DFT results

A lanthanum substitutional on hafnium adjacent to a lutetium substitutional on hafnium (La$_{\mathrm{Hf}}$–Lu$_{\mathrm{Hf}}$) in baddeleyite-type hafnium dioxide (charge -1, spin 1/2, about C1 symmetry, nucleus: Hf with 7 O at 2.03 to 2.30 Å, 3.97 Å from the atom with the most spin) was studied in DD-PBE0 on HSE06 geometries (remark: this charge is never the stable one), where its atomic spin population (Voronoi partitioning) equals 0.006 electrons.